Calculated properties

When the reaction O-H* + acetone → O-(acetone·H)* on SiOCH, modeled as methylated amorphous SiO2 with 2.8 Si-CH3 and 1.4 OH per nm² (surface cell area 1.45 nm²) is calculated with ωB97M-V//r2SCAN+rVV10 (remark: r2SCAN+rVV10 missed its lab check on barriers; one patch of a glass that a learned potential made; the slab may have a lower form), the surface reaction barrier starting from the adsorbed state is 1.96 eV and the apparent barrier (transition state vs. separated reactants) is 1.12 eV.